| formula | case | functional | remark | adsorption energy before reaction, E(adsorbed) − E(separated) [eV] | reaction energy from separated reactants to separated products [eV] | reaction energy for the lowest-energy site found, between separated reactants and separated products [eV] | energy of reaction from isolated reactants to adsorbed products, before any product desorbs [eV] | energy of desorption of the gaseous product [eV] |
|---|---|---|---|---|---|---|---|---|
| α-cristobalite SiO2(101) with 4.9 single silanols per nm² | reaction O-VO(OiPr)2* + H2O → O-VO(OH)(OiPr)* + iPrOH (co-reactant's ligand exchange; following O-H* + VO(OiPr)3 → O-VO(OiPr)2* + iPrOH; the grafted V is bonded to one O of the surface), 1.63 nm² cell | rev-vdW-DF2//r2SCAN+rVV10 | not checked against measurements; the reference surface relaxed to a lower form | -0.66 | 0.33 | 0.27 | -0.47 | 0.80 |